First-principles data

Calculations on orthorhombic ordered Ba0.5Sr1.5RhH5 [Pmm2, #25] with AM05 (remark: doubtful: it includes the strain energy of another functional's geometry) yield a ΔE_mix vs. I4mm Sr2RhH5 and I4mm Ba2RhH5 of 6.950 meV/atom.